Calculated properties

a-InGaZnO$_4$ (low density, 4.75 g/cc), In atom (neighbours O at 2.06, 2.06, 2.07 and 2.09 Å; nearest metal Ga at 3.28 Å; 3.86 Å from the defect) at an O vacancy (charge +1; the missing O was bonded to 3 In; nearest metals In at 2.1 Å, In at 2.3 Å, In at 2.5 Å, Ga at 3.2 Å and Zn at 3.6 Å) | LAK on r2SCAN geometries (remark: not checked against measurements; a learned potential made the glass; it may ionize in a larger cell; the isotropic part lacks core polarization; this form is never the stable one in HSE06) | isotropic ¹¹⁵In hyperfine coupling: 241 MHz | principal ¹¹⁵In hyperfine value (smallest in size): 240 MHz | principal ¹¹⁵In hyperfine value (middle in size): 241 MHz | principal ¹¹⁵In hyperfine value (largest in size): 241 MHz
a-InGaO (In:Ga = 1:2), In atom (neighbours O at 2.10, 2.15, 2.15, 2.16 and 2.28 Å; nearest metal Ga at 3.01 Å; 2.02 Å from the defect) at an O vacancy (charge +1; the missing O was bonded to 2 In and 2 Ga; nearest metals Ga at 1.7 Å, In at 2.0 Å, In at 2.4 Å, Ga at 2.5 Å and Ga at 3.4 Å) | HSE06 on r2SCAN geometries (remark: not checked against measurements; a learned potential made the glass; this method's Ga and In couplings were 30 to 70% too small in two measured radicals; the isotropic part lacks core polarization; this form is never the stable one in HSE06) | isotropic ¹¹⁵In hyperfine coupling: 1196 MHz | principal ¹¹⁵In hyperfine value (smallest in size): 1137 MHz | principal ¹¹⁵In hyperfine value (middle in size): 1141 MHz | principal ¹¹⁵In hyperfine value (largest in size): 1310 MHz